Simulation summary

| Formula | System | Method | Remark | Result |
|---|---|---|---|---|
| clean (0001) surface of ruthenium | inhibitor layer of pinacolborane (bound by HBpin → BC6H12O2* + ½ H2), surface cell area 1.57 nm² | rev-vdW-DF2//r²SCAN+rVV10 | r2SCAN+rVV10 missed its lab check on layers' densities and losses | reaction energy per added molecule (from 0 to 0.6 per nm²) -1.14 eV |
| amorphous HfO2 film surface with an areal OH density of 6.7/nm² | reaction [C6H6N]* + Hf(NO3)4 → NO3* + [C6H6N]Hf(NO3)3 at a full inhibitor layer of aniline (bound by aniline + OH* → C6H6N* + H2O; 4.2 per nm²), surface cell area 1.19 nm² | HSE06-D3(BJ)//r²SCAN+rVV10 | not checked against measurements; one patch of a glass that a learned potential made | reaction energy (from the separated reactants to the adsorbed products) -0.76 eV; reaction energy (from the separated reactants to the separated products) 0.95 eV |